Simulation summary

With rev-vdW-DF2, we obtain for the elementary step CCCCHO* + O* → CCCCO* + OH* on Mo(110) (remark: this method missed its lab check) a transition-state energy relative to the separately adsorbed reactants of 2.04 eV.
Calculations on the reaction Ru(C2H5)Cp(CO)2* + H* → Ru(C2H5)(CO)2* + CpH* on Ru(10-15) with optB88-vdW//rev-vdW-DF2 (remark: the same calculation in rev-vdW-DF2 missed its lab check; only an estimate, as no saddle converged) yield a transition-state energy relative to the separately adsorbed reactants of 1.65 eV.